rev-vdW-DF2//r2SCAN+rVV10 gives the reaction HBr(g) → Br(surface) + 1/2 H2(g) on Si(100) slab with Br surface coverage of 3.4 atoms per square nanometre, built from the bare p(2×2) surface with buckled dimers (1.18 nm^2 surface supercell) (remark: r2SCAN+rVV10 missed its lab check on metals) a mean energy change of the reaction on going from zero to this coverage of -1.82 eV.
RPBE//r2SCAN+rVV10 gives the reaction 1/2 H2(g) → H(surface) on H-adsorbed Al(111) (θ = 7.3 H/nm², initially adsorbate-free surface) (0.83 nm^2 surface supercell) (remark: r2SCAN+rVV10 missed its lab check; a rebuilt layer, which a real surface needn't reach) a mean energy change of the reaction on going from zero to this coverage of 0.20 eV and an average reaction energy from 4.8 per nm² to this coverage of 0.08 eV.
RPBE//r2SCAN+rVV10 predicts that the reaction O(g) → O(surface) on O-adsorbed Cu(111) (θ = 27.3 O/nm², initially adsorbate-free surface) (0.66 nm^2 surface supercell) (remark: r2SCAN+rVV10 missed its lab check; a rebuilt layer, which a real surface needn't reach) has a mean energy change of the reaction on going from zero to this coverage of -3.77 eV.
r2SCAN+rVV10 predicts that the reaction O(surface) + 2 HF(g) → 2 F(surface) + H2O(g) on rearranged form of bare monoclinic HfO2(001), after replacing 0.9 O per nm² by 2 F each (1.05 nm² cell) (remark: not checked against measurements; a rebuilt layer, which a real surface needn't reach) has a mean energy change of the reaction on going from zero to this coverage of -3.12 eV.